Cu6V2S4TeSe3 (Cm) | SCAN0 (remark: doubtful: it includes the strain energy of another functional's geometry) | mixing enthalpy with respect to Cmm2 Cu3VS2Te2 and Cmm2 Cu3VS2Se2: 0.088 meV/atom